Calculated properties

| formula | symmetry | theory | remark | result |
|---|---|---|---|---|
| Rb4Hf4Ge3O16(110) surface | No. 32 | DFT-r2SCAN | - | surface energy σ 0.70 J/m2 |
| FeNiSi4 | No. 123 | r2SCAN with the coupling to phonons | - | r2SCAN Sommerfeld coefficient 6.89 mJ/(mol K²) |
| PrDyBiO4Cl | No. 99 | DFT-HSE06 | 4f moments left out | magnetization M 0.00 μB/atom |
| Sc8Hf3TaN12 | P63/mmc | r2SCAN+DMFT at 600 K with no U on the anions, paramagnetic, from the conductivity under 0.5 eV | - | plasma energy from the DMFT conductivity integrated up to 0.5 eV 4.31 eV |